Computed values

formula & symmetry & case & method & remark & result \\
\hline
K2CuScCl6 & R3 & - & rev-vdW-DF2 & - & calculated least direct gap 2.07 eV \\
LaMn2Si2 & I4/mmm & (001) facet & PET-MAD, on structures that it relaxed and DFT didn't & on the La side of (001), nearest to Mn and Si & energy of N2's fragments side by side by a learned potential, which relaxed the structures -1.79 eV \\
rhombohedral SmAlO3 & - & - & hybrid DFT (HSE06) & 4f levels left out & calculated band gap 6.24 eV \\
GdCu5 & F-43m & - & DFT (r2SCAN) & - & formation energy -0.14 eV/atom \\
0.6 µm Al3GaAs4 film with a doping density of 1 × 10^15 cm^-3 & - & - & diode avalanche simulation with ionisation coefficients from HSE06-matched PBE bands and PBE phonons & - & breakdown voltage 27.6 V \\
UAu4Cd2 & I4/mmm & - & DFT (r2SCAN) & - & largest atomic moment 2.62 μB; magnetisation 0.00 T; size of the spin polarisation at Fermi level 0.0 %; lead of parallel spins over the best other order -10 meV per magnetic atom \\
NaAg2TaSe4 & I-42m & - & r²SCAN+rVV10 & - & magnetic moment 0.00 μB/atom \\
Au on Pd(100) at +2% strain, at 330 K and 0.05 ML/s & - & - & PBE barriers and bonds in kinetic Monte Carlo & - & log10 of the islands per cm² 12.77; seed left bare at 1 ML 2.92 % \\
GdMnSi & P4/nmm & - & DFT (r2SCAN) & - & volume 19.7 Å³/atom \\
LaOSe & Cmce & - & r²SCAN, with faces that PET-OMat relaxed and DFT didn't & - & formation energy of a 5 nm particle, from slabs that a learned potential alone relaxed -2.755 eV per atom \\
NV defect (q = −1) in 3C-SiC with Sn in three back positions and strain components of −0.1%, −0.1% and −1% & - & - & PBE (216 sites) & - & zero-field splitting D 1048 MHz; contact coupling a of ¹³C at C1 78.4 MHz; dipolar coupling b of ¹³C at C1 20.5 MHz \\
Al2O3: α-Al2O3 with 1 O and 1 H added, in charge state −1, structure 9e628a & - & - & DFT (r2SCAN) & - & energy from the start -0.23 eV \\